DFT results

[r2SCAN+D4] ZnIn3AsS4 [P1]: directional harmonic mean hole mass ⟨1/mh*⟩⁻¹ = 0.441 m0
[PBEsol] AgGaSTe [Cc]: directional harmonic mean hole mass ⟨1/mh*⟩⁻¹ = 0.168 m0, polycrystalline shear modulus in the Voigt-Reuss-Hill approximation = 19.59 GPa, Hill-averaged Young's modulus = 52.86 GPa, maximum zone-centre phonon frequency ω_max of the modelled cell = 322.5 cm^-1, ν (Hill average) = 0.349, vL (polycrystal) = 3.887 km/s
[PBEsol] Ag2ScF5 [Immm]: directional harmonic mean hole mass ⟨1/mh*⟩⁻¹ = 2.761 m0
[PBEsol] TlIn3H4Se4 [P1]: directional harmonic mean hole mass ⟨1/mh*⟩⁻¹ = 1.851 m0
[PBEsol] ScCuOSe [P4/nmm] (remark: doubtful): directional harmonic mean hole mass ⟨1/mh*⟩⁻¹ = 0.507 m0
[PBEsol] SrPbSSe [R3m]: directional harmonic mean hole mass ⟨1/mh*⟩⁻¹ = 0.343 m0, polycrystalline shear modulus in the Voigt-Reuss-Hill approximation = 29.44 GPa, Hill-averaged Young's modulus = 74.42 GPa, C11 = 88.25 GPa, C12 = 27.61 GPa
[PBEsol] cesium thallium indium bromide Cs2TlInBr4 [P2/m] (remark: doubtful): directional harmonic mean hole mass ⟨1/mh*⟩⁻¹ = 1.203 m0
[revTPSS] Li2ThGeSe3S [Pm]: directional harmonic mean hole mass ⟨1/mh*⟩⁻¹ = 0.492 m0